Compound & System & Theory & Remark & Mole fraction (at the temperature where the vapor pressure is 1 Torr) \\
\hline
gaseous Ag3(C5HF6N2)3 in the saturated vapor over solid Ag3(C5HF6N2)3 (C5HF6N2 has SMILES FC(F)(F)c1cc(C(F)(F)F)[n-]n1) & molecular crystal, space group P-1, 2 formula units per primitive cell, an ordered model of a disordered crystal & rev-vdW-DF2 & this method missed its lab check on differences between like compounds; melting and decomposition are ignored; this method overstates metal-organics' vapor pressures, on average over tenfold; a very soft mode may overstate the entropy and pressure; this functional's sublimation energies depend on the pseudopotentials & 1 \\
gaseous Y2(OtBu)2(C5H5)4 in the saturated vapor over solid Y2(OtBu)2(C5H5)4 & hypothetical molecular crystal, P21/c, primitive cell containing 2 f.u., structure prototype: the Er analog & r2SCAN+rVV10//rev-vdW-DF2 & the same calculation in rev-vdW-DF2 missed its lab check on differences between like compounds; melting and decomposition are ignored; a very soft mode may overstate the entropy and pressure & 0.048 \\
gaseous Hg2I4 in the saturated vapor over solid HgI2 & layered form in space group P42/nmc, primitive cell containing 8 formula units & r2SCAN-D4//rev-vdW-DF2 & the same calculation in rev-vdW-DF2 missed its lab check on differences between like compounds; melting and decomposition are ignored & 9.3e-05 \\
gaseous Sn3(Me)6S3 in the saturated vapor over solid Sn3(Me)6S3 & 8 formula units per primitive cell of the P21/c molecular crystal & r2SCAN-D4//rev-vdW-DF2 & the same calculation in rev-vdW-DF2 missed its lab check on differences between like compounds; melting and decomposition are ignored; this method overstates metal-organics' vapor pressures, on average over tenfold & 1 \\
gaseous In2(mmp)2(Me)4 in the saturated vapor over solid In2(mmp)2(Me)4 & 2 formula units per primitive cell of the P21/c molecular crystal & r2SCAN+rVV10//rev-vdW-DF2 & the same calculation in rev-vdW-DF2 missed its lab check on differences between like compounds; melting and decomposition are ignored & 1 \\